{"compound": "GaSb (gallium antimonide)", "space_group": "F-43m, No. 216", "system": "Te on Sb's site at the Sb core of the 30° Shockley partial, Burgers vector 1/6⟨112⟩, line along ⟨110⟩, glide plane (111), core structure: glide set, with its core atoms paired along the line, one defect per 17.3 Å of line", "method": "HSE06 on r2SCAN geometries", "remark": "the same calculation in r2SCAN missed its lab check in Si; includes the potential of a charged line, which depends on the cell; an electronic state is unsure", "dislocation binding energy with the Fermi level at the middle of the band gap, positive if attractive, defect charge +1 in the bulk and -1 at the dislocation core [eV]": 0.37, "segregation energy to the dislocation for charge state +1, sign chosen so that positive means attraction [eV]": -0.02}
{"compound": "ZnInGaO₄ (indium gallium zinc oxide)", "space_group": "R3m, No. 160", "system": "germanium at the zinc position, ordered host, 1×10²⁰ defects per cm³ in charge state +2, excluding free-carrier scattering", "method": "r2SCAN + T-matrix and Boltzmann transport", "remark": "this method missed its lab check on dopants that give free carriers; the defect's scattering is probably a little low; the real, disordered material conducts heat much less well", "lattice thermal conductivity along the c axis at 300 K [W/m-K]": 14.9}
{"compound": "clean (111) surface of platinum", "system": "F atom (bonded to Pt of the surface) of adsorbed atomic F, surface concentration Γ = 0.94 nm⁻²", "method": "RPBE ΔSCF on r2SCAN+rVV10 geometries", "remark": "its lab check passed, but had no case like this", "F 1s core-level binding energy (CLBE, Fermi-level reference, aligned to one measured peak) [eV]": 681.46}
{"compound": "amorphous oxide of In and Ga in the atomic ratio 1:2", "system": "O atom (bonded to 1 In and 2 Ga; 2.84 Å from the defect) at an O vacancy holding one H (charge +1; as H on metal; the missing O was bonded to 1 In and 2 Ga; nearest metals Ga at 1.7 Å, In at 2.0 Å, Ga at 2.6 Å, Ga at 3.3 Å and In at 3.4 Å)", "method": "r²SCAN", "remark": "such values missed their lab check; a learned potential made the glass", "¹⁷O C_Q [MHz]": 5.36, "quadrupolar asymmetry parameter ηQ": 0.78}
{"compound": "amorphous oxide of Ga and Zn in the atomic ratio 1:1", "system": "O atom (bonded to 2 Ga and 1 Zn; 3.04 Å from the defect) at an O vacancy holding one H (charge -1; as H on metal; the missing O was bonded to 2 Ga and 1 Zn; nearest metals Ga at 1.4 Å, Ga at 2.0 Å, Zn at 2.0 Å, Ga at 3.3 Å and Ga at 3.5 Å)", "method": "LAK on r2SCAN geometries", "remark": "such values missed their lab check; a learned potential made the glass; metals trap two of the electrons; includes a lasting rearrangement of the glass", "¹⁷O C_Q [MHz]": 5.12}
{"compound": "Ga₂O₃ in the amorphous phase", "system": "Ga atom (neighbours O at 1.86, 1.99, 2.02 and 2.03 Å; nearest metal Ga at 2.92 Å; 1.67 Å from the defect) with the most spin in its sphere at an O vacancy holding one H (charge 0; as H on metal; the missing O was bonded to 3 Ga; nearest metals Ga at 1.5 Å, Ga at 1.7 Å, Ga at 2.7 Å, Ga at 2.8 Å and Ga at 3.4 Å)", "method": "LAK on r2SCAN geometries", "remark": "a learned potential made the glass; this form is never the stable one in HSE06", "site-projected s spin magnetisation (PAW sphere) [electrons]": 0.129, "np↑ − np↓ within the atomic PAW sphere [electrons]": 0.106, "d contribution to the atomic spin moment inside the PAW sphere [electrons]": 0.008}
{"compound": "alpha-cristobalite SiO₂ (101) surface, single silanol coverage 4.9 /nm²", "system": "reaction O-Hf(C5H5)2Me* + H2O → O-Hf(C5H5)2(OH)* + CH4 (co-reactant's ligand exchange; following O-H* + HfCp2Me2 → O-Hf(C5H5)2Me* + CH4; the grafted Hf is bonded to one O of the surface), 1.63 nm² simulation cell", "method": "r2SCAN+rVV10", "remark": "not checked against measurements", "ΔE_ads before reaction (negative if bound) [eV]": -0.69, "reaction energy ΔE, separated reactants → separated products [eV]": -1.80, "E(adsorbed products) − E(separated reactants), before desorption [eV]": -2.00, "energy of desorption of the gaseous product [eV]": 0.20}
{"compound": "Au (gold)", "space_group": "Fm-3m, No. 225", "system": "substitutional bismuth dopant", "method": "RPBE on r2SCAN geometries", "remark": "not checked against measurements", "solution energy of Bi relative to bulk Bi [eV]": 0.53}